DFT results

SiH3N(CH3)2* dissociation to N(CH3)2* and SiH3* on Si-precovered, Si-terminated CoSi2(111) (16.1 added atoms/nm²), surface cell area 1.12 nm² by optB88-vdW//rev-vdW-DF2 (remark: the same calculation in rev-vdW-DF2 missed its lab check on clean surfaces' barriers) => intrinsic activation energy of the surface step, from the adsorbed reactant 0.43 eV, TS energy vs. gas-phase reactant -0.39 eV
HF2⁻-mediated Si–N bond breaking in the SiF3-N(SiH3)2 cluster model of silicon nitride in water, 4 additional explicit H₂O, etchant at 1 mol L⁻¹, associative reaction path by ωB97M-V/SMD//B3LYP-D4 (remark: this method missed its lab check) => E_el(reactant complex) − E_el(separated reactants) -30.7 kJ mol⁻¹, electronic energy of TS1 (Si–F bond formation) relative to the isolated reactants -33.1 kJ mol⁻¹, electronic energy of intermediate 1 (adduct) referenced to the infinitely separated reactants -92.9 kJ mol⁻¹, ΔE_el of the second saddle point vs. separated reactants, Si-F forms and H transfer -67.0 kJ mol⁻¹, electronic energy of the second reaction intermediate (adduct) measured from the reactants at infinite separation -98.7 kJ mol⁻¹, electronic energy change from the separate reactants to transition state 3 (2 hydrogen transfers) -83.4 kJ mol⁻¹
supported Au_3 cluster on a single layer of MoSe2, lowest-energy 3D or upright configuration by r2SCAN+rVV10 => minimum intra-cluster Au-Au bond length 2.55 angstrom, minimum distance to surface Se atoms 2.46 angstrom, Q_Bader of the cluster -0.14 e, sum of the Hirshfeld spin moments of the cluster atoms 0.6 μB, adhesion energy relative to the free cluster frozen in its supported geometry (positive = bound) 2.32 eV
aminated monoclinic-phase HfO2(001) surface with 3.8 nm⁻² bridging NH2 plus 3.8 nm⁻² bridging OH, band of the bend of OH bonded to two Hf and Mo (the lower in wavenumber of 2 such; 2 modes per cell) at the reacting site after the step N-H* + MoO2Cl2 → N-MoO2Cl* + HCl, cell area 1.1 nm² by r2SCAN+rVV10 (remark: such values missed their lab check in r2SCAN+rVV10; the product may have lower forms; less sure, as it couples to atoms that were held) => lower end of the band's harmonic frequency range 581 cm-1, ν̃_harm of the band's highest-wavenumber component 603 cm-1, harmonic wavenumber for polarization perpendicular to the surface 602 cm-1, harmonic IR band position for light polarized parallel to the surface 594 cm-1
pristine molybdenum (110) substrate, surface Mo atom (bonded to 10 Mo, and to Hf of the adsorbate; 0.1 Å below the adsorbate-free surface's top heavy atom) beside intact adsorbed Hf(OEt)4, 0.65 nm⁻² coverage by PBEsol ΔSCF on r2SCAN+rVV10 geometries (remark: its lab check passed, but had no case like this) => BE(Mo 3d5/2) relative to the Fermi edge with single-line experimental calibration 227.40 eV, Mo 3d5/2 core-level shift with respect to the substrate line -0.50 eV
polar orthorhombic Hf0.75Zr0.25O2 (space group 29) with cation-site Ca at 6.25% and compensating O vacancies on 3.12% of the O sublattice, 0 GPa, one Hf23Zr7Ca2O62 quasirandom supercell, spatially uniform +P to −P switching, tetragonal pathway by r2SCAN+rVV10 (remark: the tetragonal structure is distorted) => average volume per cation in the transition-state structure 33.74 Å3, calculated band gap (at the transition state) 4.3 eV
HfZrO4 (Pc), Ga on Hf's site next to W on Hf's site, polar orthorhombic phase, Hf and Zr in alternate (001) planes, charge -2, spin 3/2, about C1 symmetry, nucleus: O with 1 Ga at 1.93 Å, 1 W at 2.10 Å and 1 Zr at 2.13 Å, 2.1 Å from the atom with the most spin by r2SCAN on HSE06 geometries => quadrupolar coupling constant χ of oxygen-17 3.86 MHz, spin density integrated over the atom's Voronoi cell 0.105 electrons
Cl-adsorbed Ru(10-10) (θ = 13.1 Cl/nm², initially adsorbate-free surface), 0.92 nm² surface cell by r2SCAN+rVV10 (remark: a rebuilt layer, which a real surface needn't reach; r2SCAN+rVV10's magnetism here may be an artefact; this method missed its lab check on level shifts) => WF 6.30 eV, Δφ vs. the unmodified surface 1.44 eV
C on O's site near the interface of amorphous SiO2 on amorphous InGaZnO4, 2.5 Å into the amorphous InGaZnO4 from interface 2 by r²SCAN (remark: one site in one model; one charge is only metastable; includes a wider rearrangement of the stack; an unsure charge correction; its depth differs with its charge; the same calculation in HSE06 missed its lab check) => +4/+3 CTL referenced to the VBM of amorphous InGaZnO4 2.89 eV
the first intermediate in the aqueous cleavage of the Si-O bond of Si(OH)F2-OH by HF with HCl, 3 further explicit waters, etchant at 1 mol/L, its parts already together, associative path; at this point: adduct by B3LYP-D4/C-PCM => Si(central)–O(leaving) bond length 1.685 angstrom
Al3O3N (amorphous), reaction Al-N + NH3 → Al-NH2 + H-N of one molecule with one Al-N bond, at one 1.92 Å bond picked as typical, with the attacked Al bonded to 2 O and 2 N, and the leaving N to 4 Al at angles of 100°, 101° and 113° to the bond, with the molecule beside it, before it reacts by r2SCAN+rVV10 (remark: a learned potential made the glass; other bonds change too) => q_Bader(attacked Al) 2.44 e, Bader charge on the leaving N atom -2.38 e, QTAIM charge of the molecule's N atom -1.46 e, Bader charge q(H) of the transferred atom 0.40 e
(101) surface of α-cristobalite SiO2 with 4.9 NH2 groups per nm², band of the antisymmetric Hf-Cl stretch of Cl bonded to Hf (mixed with the symmetric Hf-N stretch of NH2 bonded to Hf and Si; one mode per cell) at the reacting site after the step N-H* + HfCl4 → N-HfCl3* + HCl, cell area 1.6 nm² by rev-vdW-DF2 (remark: such values missed their lab check in r2SCAN+rVV10; one of several forms of this termination; the product may have lower forms; less sure, as it couples to atoms that were held) => harmonic vibrational frequency 306 cm-1
3C-SiC (F-43m), C on Si's site next to C on Si's site, 3C polytype, charge +1, spin 1/2, about Cs symmetry, nucleus: Si with 4 C at 1.88 to 1.92 Å, 4.3 Å from the atom with the most spin by r2SCAN on HSE06 geometries (remark: the isotropic part lacks core polarization) => A_iso(²⁹Si) -14.1 MHz, ²⁹Si anisotropic hyperfine parameter b (with A∥ = a + 2b) -2.09 MHz
0.25 ML O(fcc)/Ir(111)-(2×2), C atom (in C4H12N2Si; bonded to 3 H and N; one of 4 alike) of reacted SiH2(NMe2)2 (split into C4H12N2Si (on Ir and O), H (on O) and H (on Ir)), 0.98 nm⁻² coverage by RPBE ΔSCF on r2SCAN+rVV10 geometries (remark: its lab check passed, but had no case like this; other products may be lower; the hole is probably overscreened in this small cell) => BE(C 1s) relative to the Fermi edge with single-line experimental calibration 285.94 eV
amorphous InGaZnO_x (In/Ga/Zn molar ratio 1/3/2), O atom (bonded to 2 In and 1 Ga at 1.83 to 2.20 Å), non-defective cell, melt-quench realization 8 by HSE06 on r2SCAN geometries (remark: such values missed their lab check; a learned potential made the glass) => ¹⁷O NMR quadrupolar coupling parameter C_Q 3.76 MHz
F_O-doped cubic SrTiO3 (Pm-3m) at 2.08% O-site occupancy (1.0×10^21 cm^-3), non-SOC calculation, ordered array of neutral impurities, host at its undoped r2SCAN lattice constants by HSE06 on r2SCAN geometries (remark: not checked against measurements; forms that distort the whole host were lower) => M_rms·V_cell for dopant scattering of electrons (q = 0.80 Å⁻¹, states 0.09 eV from E_c) 4 eV Å³
individual Ti atom on the (110) surface of Al by GGA-PBEsol (remark: the same calculation in r2SCAN+rVV10 missed its lab check on metal adatoms; the adatom is metastable, as it's lower once it enters or rearranges the surface) => adsorption energy referenced to the isolated gas-phase atom (negative if bound) -4.943 eV
wurtzite AlN (P63mc), Cr on Al's site, charge -2, spin 5/2, about C3v symmetry, nucleus: Cr with 4 N at 2.13 to 2.15 Å, part of the defect and with the most spin by r2SCAN on HSE06 geometries (remark: not checked against measurements) => ⁵³Cr quadrupolar coupling constant C_Q 1.63 MHz
V-doped rutile TiO2 (4 V on Ti sites and 1 Ti vacancy per 12 formula units), most stable of the configurations tested, unstressed, P1 space group by DD-PBE0 on r2SCAN+rVV10 geometries (remark: not checked against measurements) => calculated band gap 2.7 eV
SiBr4 adsorbed on bare monoclinic ZrO2(-111), coverage 0.75 per nm², intact by r2SCAN+rVV10 (remark: not checked against measurements; at best metastable, as a reacted form is lower in r2SCAN+rVV10) => binding energy to the surface (negative if bound) -0.89 eV
amorphous In-Zn-O with In:Zn = 5:1, O atom (bonded to 3 In; 3.54 Å from the defect) at an O vacancy holding one H (charge +1; as H on metal; the missing O was bonded to 2 In and 2 Zn; nearest metals Zn at 1.9 Å, In at 2.2 Å, In at 2.3 Å, Zn at 2.7 Å and In at 3.8 Å) by r²SCAN (remark: such values missed their lab check; a learned potential made the glass) => ¹⁷O NMR quadrupolar coupling parameter C_Q 3.01 MHz, asymmetry η_Q of the quadrupole coupling tensor 0.77
amorphous MgSiO3, reaction Si-O + H2 → Si-H + H-O of one molecule with one Si-O bond, mean over 3 typical bonds by PBE0-D3(BJ) on r2SCAN+rVV10 geometries (remark: barely checked against measurements; a learned potential made the glass; probably about 0.2 eV too low, to judge by coupled cluster on molecules; the search is unsure in glasses with a metal; at some sites a higher saddle may lie on the way; at some sites it includes the molecule's move from another atom, where it may react more easily) => barrier height from the molecule's lowest-energy configuration adjacent to the bond 2.05 eV
near-interface O vacancy in interface model 3 of SiO2 on Si(001), 0.1 Å into the amorphous SiO2 from interface 1, total charge 0, reaction: Si-Si + H2O → Si-OH + H-Si by RPBE (remark: one path at one site in one model; not checked against measurements) => initial-state energy on the reaction path, measured from the bare neutral site and isolated H2O 0.94 eV, E_TS relative to neutral site + H2O(g) 2.64 eV, energy of the final state with respect to the neutral site plus free H2O 0.47 eV
zinc-blende AlAs (F-43m), C_{As}–O_{As}, charge 0, atom: C with 4 Al at 1.94 to 2.03 Å, part of the defect by r²SCAN => net Bader charge on C in the ground state -2.80 e